| Formula | Symmetry | Case | Theory | Remark | Result |
|---|---|---|---|---|---|
| clean Mo(110) | - | Cl atom (in Cl3Mo; bonded to Mo, and to 2 Mo of the surface) of the adsorbed product of the step MoCl4* → MoCl3* + Cl* (earlier: MoCl5 dissociates at its bond to Cl), coverage 0.89 per nm² | r2SCAN on r2SCAN+rVV10 geometries | the product may have lower forms | Bader charge of Cl (ground state) -0.65 e; Bader charge of Cl (with the core hole, counting its charge) -0.10 e; adsorbate's gain of Bader electrons with the core hole (which overstates the charge transfer) 0.62 |
| ZnO(10-10) (wurtzite, clean surface) | - | Cl atom (in Cl2Hf; bonded to Hf, and to Zn of the surface; one of 2 alike) of the adsorbed product of the step HfCl3* → HfCl2* + Cl* (earlier: HfCl4 dissociates at its bond to Cl), coverage 0.75 per nm² | r2SCAN on r2SCAN+rVV10 geometries | the product may have lower forms | Bader charge of Cl (ground state) -0.65 e; Bader charge of Cl (with the core hole, counting its charge) 0.06 e; adsorbate's gain of Bader electrons with the core hole (which overstates the charge transfer) 0.29 |
| hydroxylated monoclinic ZrO2(001), with 7.5 bridging OH per nm² | - | Cl atom (in Cl3Hf; bonded to Hf; one of 2 alike) of the adsorbed product of the step O-H* + HfCl4 → O-HfCl3* + HCl, coverage 0.93 per nm² | r2SCAN on r2SCAN+rVV10 geometries | the product may have lower forms | Bader charge of Cl (ground state) -0.67 e; Bader charge of Cl (with the core hole, counting its charge) 0.08 e; adsorbate's gain of Bader electrons with the core hole (which overstates the charge transfer) 0.20; range of the initial-state Cl 2p3/2 shifts over the like atoms (highest less lowest) 0.11 eV |
| bare α-Al2O3(0001) | - | Cl atom (in Cl3Ge; bonded to Ge; one of 2 alike) of reacted GeCl4 (split into Cl3Ge (on Al and O) and Cl (on Al)), coverage 0.73 per nm² | r2SCAN on r2SCAN+rVV10 geometries | other products may be lower | Bader charge of Cl (ground state) -0.42 e; Bader charge of Cl (with the core hole, counting its charge) 0.18 e; adsorbate's gain of Bader electrons with the core hole (which overstates the charge transfer) 0.19; range of the initial-state Cl 2p3/2 shifts over the like atoms (highest less lowest) 0.10 eV |
| Si(100)-(2×1), with one H on each dimer atom | - | Cl atom (in Cl3In; bonded to In, and to Si of the surface) of reacted InCl3 (inserted into a surface Si-Si bond), coverage 0.85 per nm² | r2SCAN on r2SCAN+rVV10 geometries | other products may be lower | Bader charge of Cl (ground state) -0.73 e; Bader charge of Cl (with the core hole, counting its charge) -0.04 e; adsorbate's gain of Bader electrons with the core hole (which overstates the charge transfer) 0.28 |
| clean Co(0001) | - | Cl atom (in Cl2MoO; bonded to Mo, and to Co of the surface) of reacted MoOCl4 (split into Cl2MoO (on Co) and 2 × Cl (on Co)), coverage 1.19 per nm² | r2SCAN on r2SCAN+rVV10 geometries | other products may be lower | Bader charge of Cl (ground state) -0.52 e; Bader charge of Cl (with the core hole, counting its charge) -0.02 e; adsorbate's gain of Bader electrons with the core hole (which overstates the charge transfer) 0.78 |
| RhAl (rhodium aluminide) | Pm-3m | chlorine trapped by the rhodium vacancy, Cl next to 8 Al and 5 Rh | DFT-r2SCAN | - | Bader charge of Cl -1.13 e; Bader volume of Cl 17.3 Å³ |
| Si0.5Ge0.5(100) with every Si–Ge dimer saturated by OH (on Si) and H (on Ge), adjacent dimers in a row oppositely oriented | - | Cl atom (in ClMoO2; bonded to Mo) of the adsorbed product of the step O-H* + MoO2Cl2 → O-MoO2Cl* + HCl, coverage 0.82 per nm² | r2SCAN on r2SCAN+rVV10 geometries | one random arrangement of the alloy; the product may have lower forms | Bader charge of Cl (ground state) -0.48 e |
| bare anatase-phase TiO2 (101) substrate | - | Cl atom (bonded to Ti of the surface) of reacted MoOCl4 (split into Cl3MoO (on O and Ti) and Cl (on Ti)), coverage 0.86 per nm² | r2SCAN on r2SCAN+rVV10 geometries | other products may be lower | Bader charge of Cl (ground state) -0.56 e; Bader charge of Cl (with the core hole, counting its charge) 0.07 e; adsorbate's gain of Bader electrons with the core hole (which overstates the charge transfer) 0.27 |
| bare NiAl(110) surface | - | Cl atom (in C2H6ClSi; bonded to Si, and to Al of the surface) of reacted SiMe2Cl2 (split into C2H6ClSi (on Al and Ni) and Cl (on Al and Ni)), coverage 1.08 per nm² | r2SCAN on r2SCAN+rVV10 geometries | other products may be lower | Bader charge of Cl (ground state) -0.81 e; Bader charge of Cl (with the core hole, counting its charge) -0.12 e; adsorbate's gain of Bader electrons with the core hole (which overstates the charge transfer) 0.57 |
| PtAl2 (platinum dialuminide) | Fm-3m | chlorine trapped by the platinum vacancy, Cl next to 8 Al | DFT-r2SCAN | - | Bader charge of Cl -1.07 e; Bader volume of Cl 25.9 Å³ |
| dehydrated amorphous SiO2 with strained, exposed Si sites and 1.4 free OH/nm² | - | Cl atom (bonded to Si of the surface) of reacted BCl3 (split into BCl2 (on O) and Cl (on Si)), coverage 0.69 per nm² | r2SCAN on r2SCAN+rVV10 geometries | one small patch, and a learned potential made the glass; the surface is metastable, as it has a lower form; other products may be lower | Bader charge of Cl (ground state) -0.75 e; Bader charge of Cl (with the core hole, counting its charge) 0.05 e; adsorbate's gain of Bader electrons with the core hole (which overstates the charge transfer) 0.19 |
| bare, unpassivated NiSi(010) (space group No. 62, Pnma setting, b shortest) | - | Cl atom (bonded to Sn, and to Ni of the surface) of intact adsorbed SnCl4, coverage 0.89 per nm² | r2SCAN on r2SCAN+rVV10 geometries | the thin slab distorts; the surface is metastable, as it has a lower form; partly dissociated, with a bond stretched by over 18%; at best metastable, as a reacted form is lower | Bader charge of Cl (ground state) -0.55 e; Bader charge of Cl (with the core hole, counting its charge) -0.01 e; adsorbate's gain of Bader electrons with the core hole (which overstates the charge transfer) 0.59 |
| β-Si3N4(0001) surface with 6.0 NH2 and 6.0 NH groups per nm² | - | Cl atom (in Cl2H2NZr; bonded to Zr; accepting an H bond from N; Cl-Zr 2.56 Å) of the adsorbed product of the step N-ZrCl3* + NH3 → N-ZrCl2(NH2)* + HCl (earlier: ZrCl4 binds at N-H and loses Cl as HCl), coverage 0.67 per nm² | r2SCAN on r2SCAN+rVV10 geometries | the product may have lower forms | Bader charge of Cl (ground state) -0.74 e; Bader charge of Cl (with the core hole, counting its charge) 0.03 e; adsorbate's gain of Bader electrons with the core hole (which overstates the charge transfer) 0.23 |
| bare Rh(111) | - | Cl atom (bonded to 3 Rh of the surface) of the adsorbed product of the step MoCl5 → MoCl4* + Cl*, coverage 1.01 per nm² | r2SCAN on r2SCAN+rVV10 geometries | the product may have lower forms | Bader charge of Cl (ground state) -0.40 e; Bader charge of Cl (with the core hole, counting its charge) 0.00 e; adsorbate's gain of Bader electrons with the core hole (which overstates the charge transfer) 0.68 |
| clean Ir(111) | - | Cl atom (bonded to Al) of intact adsorbed AlMeCl2, coverage 0.98 per nm² | r2SCAN on r2SCAN+rVV10 geometries | - | Bader charge of Cl (ground state) -0.79 e; Bader charge of Cl (with the core hole, counting its charge) -0.03 e; adsorbate's gain of Bader electrons with the core hole (which overstates the charge transfer) 0.49 |
| clean Ru(0001) | - | Cl atom (bonded to 3 Ru of the surface) of reacted AlMe2Cl (split into CH3Al (on Ru), CH3 (on Ru) and Cl (on Ru)), coverage 0.99 per nm² | r2SCAN on r2SCAN+rVV10 geometries | other products may be lower | Bader charge of Cl (ground state) -0.48 e; Bader charge of Cl (with the core hole, counting its charge) -0.04 e; adsorbate's gain of Bader electrons with the core hole (which overstates the charge transfer) 0.59 |
| clean Cu(111) | - | Cl atom (in Cl2OP; bonded to P) of reacted POCl3 (split into Cl2OP (on Cu) and Cl (on Cu)), coverage 1.14 per nm² | r2SCAN on r2SCAN+rVV10 geometries | other products may be lower | Bader charge of Cl (ground state) -0.55 e; Bader charge of Cl (with the core hole, counting its charge) 0.04 e; adsorbate's gain of Bader electrons with the core hole (which overstates the charge transfer) 0.66 |
| CoSi2(111) (bare, Si-Co-Si termination) | - | Cl atom (bonded to Si and Co of the surface) of reacted BCl3 (split into BCl2 (on Co and Si) and Cl (on Co and Si)), coverage 0.91 per nm² | r2SCAN on r2SCAN+rVV10 geometries | other products may be lower | Bader charge of Cl (ground state) -0.66 e; Bader charge of Cl (with the core hole, counting its charge) -0.09 e; adsorbate's gain of Bader electrons with the core hole (which overstates the charge transfer) 0.49 |
| bare GaAs(110) surface | - | Cl atom (bonded to Ga of the surface) of reacted SiH2Cl2 (split into ClH2Si (on As) and Cl (on Ga)), coverage 0.74 per nm² | r2SCAN on r2SCAN+rVV10 geometries | other products may be lower | Bader charge of Cl (ground state) -0.62 e; Bader charge of Cl (with the core hole, counting its charge) 0.06 e; adsorbate's gain of Bader electrons with the core hole (which overstates the charge transfer) 0.26 |
| a-InGaZnO4 with OH coverage of 6.9 nm⁻² | - | Cl atom (in ClMoO2; bonded to Mo) of reacted MoO2Cl2 (split into ClMoO2 (on O) and Cl (on Ga)), coverage 0.86 per nm² | r2SCAN on r2SCAN+rVV10 geometries | one small patch, and a learned potential made the glass; the surface is metastable, as it has a lower form; other products may be lower | Bader charge of Cl (ground state) -0.50 e; Bader charge of Cl (with the core hole, counting its charge) 0.14 e; adsorbate's gain of Bader electrons with the core hole (which overstates the charge transfer) 0.25 |
| hydroxylated m-HfO2(-111) with terminal and bridging OH coverages of 2.3 and 2.3 nm⁻² | - | Cl atom (in Cl5Si2; bonded to Si; Cl-Si 2.04 Å; one of 2 alike) of reacted Si2Cl6 (split into Cl5Si2 (on Hf and O) and Cl (on Hf)), coverage 0.76 per nm² | r2SCAN on r2SCAN+rVV10 geometries | other products may be lower | Bader charge of Cl (ground state) -0.73 e; Bader charge of Cl (with the core hole, counting its charge) 0.01 e; adsorbate's gain of Bader electrons with the core hole (which overstates the charge transfer) 0.16; range of the initial-state Cl 2p3/2 shifts over the like atoms (highest less lowest) 0.24 eV |
| bare RuAl(110) | - | Cl atom (bonded to B, and to Ru of the surface; one of 2 alike) of intact adsorbed BCl3, coverage 1.00 per nm² | r2SCAN on r2SCAN+rVV10 geometries | at best metastable, as a reacted form is lower | Bader charge of Cl (ground state) -0.69 e; Bader charge of Cl (with the core hole, counting its charge) -0.15 e; adsorbate's gain of Bader electrons with the core hole (which overstates the charge transfer) 0.65 |
| hydroxylated MgO(111) substrate with 13.1 × 10¹⁴ bridging OH groups/cm² | - | Cl atom (bonded to Al; accepting 2 H bonds from O) of intact adsorbed AlMe2Cl, coverage 1.09 per nm² | r2SCAN on r2SCAN+rVV10 geometries | - | Bader charge of Cl (ground state) -0.83 e; Bader charge of Cl (with the core hole, counting its charge) 0.00 e; adsorbate's gain of Bader electrons with the core hole (which overstates the charge transfer) 0.10 |
| clean Ge(100)-p(2×2) surface with asymmetric dimers | - | Cl atom (in ClMoO2; bonded to Mo) of the adsorbed product of the step MoO2Cl2 → MoO2Cl* + Cl*, coverage 0.78 per nm² | r2SCAN on r2SCAN+rVV10 geometries | the product may have lower forms | Bader charge of Cl (ground state) -0.48 e |